With r2SCAN+rVV10, we obtain for Sr2CuAsTe (space group P63/mmc) a magnetization M of 0.00 μ_B/atom.